Simulation summary

## orthorhombic OsSb$_{4}$ (No. 20)
HISS+SOC results
calculated smallest direct gap: 1.232 eV

## HgSc2Se2Te2 (C2)
GW (G₀W₀@HSE06) results
calculated smallest direct gap: 2.632 eV

## rhombohedral CuK$_{5}$Sb$_{2}$ (No. 166)
DFT-HSE06 results
calculated smallest direct gap: 1.559 eV

## tetragonal arsenic(III) oxychloride (AsOCl) (No. 129), fixed SbOCl cell
HSE06+D3 results
calculated smallest direct gap: 2.607 eV

## orthorhombic Al$_{2}$PNbO$_{8}$ (No. 65)
DFT-HSE06 results
calculated smallest direct gap: 2.693 eV

## orthorhombic Al$_{2}$GaP$_{3}$ (No. 44)
DFT-PBEsol results
calculated smallest direct gap: 1.777 eV

## CsRbCd2P2 (P4mm), +0.8% biaxial strain in the (001) plane
r²SCAN+D4+SOC results
calculated smallest direct gap: 0.826 eV

## TiO2-II (Pbcn), +2.4% uniaxial strain along [010]
DFT-r2SCAN results
calculated smallest direct gap: 3.026 eV
experiment: unstrained TiO2 (anatase, I41/amd): smallest direct gap = 3.5 eV

## orthorhombic In$_{2}$Sc$_{2}$YN$_{5}$ (No. 44)
DFT-PBEsol results
calculated smallest direct gap: 1.234 eV

## CsRb2Au3Sb2 (R-3m), on the lattice of CsRb2Au3As2
evGW0@r²SCAN results
calculated smallest direct gap: 1.630 eV

## monoclinic ZrHfS$_{3}$Se (No. 6), +2% axial strain in the [001] direction
HSE06+D3 results
calculated smallest direct gap: 1.707 eV
energy relative to the unstrained cell: 3.683 meV/atom
uniaxial stress, positive in tension: 2.490 GPa

## cubic OsGe (No. 198), fixed OsSi cell
SOGGA11-X results
calculated smallest direct gap: 2.637 eV

## BeZnGe2N4 (I-4), at 1.5 GPa
DFT (LDA) results
calculated smallest direct gap: 2.582 eV

## CdI2-type silicon(IV) sulfide (No. 164)
LDA (VWN) results
calculated smallest direct gap: 1.827 eV

## rhombohedral TaAgCl$_{6}$ (No. 148), under biaxial strain of +0.75% in the (0001) plane
DFT-r2SCAN results
calculated smallest direct gap: 2.269 eV

## tetragonal In$_{5}$P$_{4}$Sb (No. 82), fixed In$_{5}$As$_{4}$Sb cell
mBJ results
calculated smallest direct gap: 0.733 eV

## tetragonal BiLi$_{2}$KS$_{4}$ (No. 121)
DFT-HSE06 results
calculated smallest direct gap: 2.220 eV
shear modulus (Hill average): 12.91 GPa
Young's modulus (Hill average): 32.95 GPa
elastic constant C11: 50.05 GPa
elastic constant C12: 23.11 GPa
elastic constant C13: 17.32 GPa

## NaTlI2 (R3m)
DFT-HSE06 results
calculated smallest direct gap: 3.351 eV

## tetragonal Al$_{2}$In$_{2}$PAs$_{3}$ (No. 115)
GW (G₀W₀@r²SCAN) results
calculated smallest direct gap: 1.768 eV

## tetragonal Ti$_{2}$N$_{2}$O (No. 139), fixed Zr$_{2}$N$_{2}$O cell
DFT-HSE06 results
calculated smallest direct gap: 2.144 eV

## Ag2SiSeTe2 (Cmc21)
BLYP results
calculated smallest direct gap: 0.697 eV

## rhombohedral Zn$_{3}$Hg$_{2}$Se$_{4}$Te (No. 160), at 8 gigapascals
r²SCAN+D3(BJ) results
calculated smallest direct gap: 0.298 eV

## rhombohedral dibismuth tritelluride (Bi$_{2}$Te$_{3}$) (No. 160)
r²SCAN+D3(BJ) results
calculated smallest direct gap: 0.586 eV
experiment: Bi2Te3 (R-3m): smallest direct gap = 0.18 eV

## tetragonal PbHfO$_{4}$ (No. 119)
DFT-HSE06 results
calculated smallest direct gap: 3.166 eV